amorphous SiO2 with 4.1 OH per nm², band of the rock of CH3 bonded to C (mixed with the C-C stretch of CH3 bonded to C; one mode per cell) at the reacting site before the step (O)2Hf(NEtMe)2* + H2O → (O)2Hf(NEtMe)(OH)* + HNEtMe (earlier: Hf(NEtMe)4 binds at O-H and loses NEtMe as HNEtMe, then the grafted group loses NEtMe as HNEtMe to another O-H), 1.5 nm² cell by r2SCAN+rVV10 (remark: such values missed their lab check in r2SCAN+rVV10; one small patch, and a learned potential made the glass) -> harmonic wavenumber 1074 cm⁻¹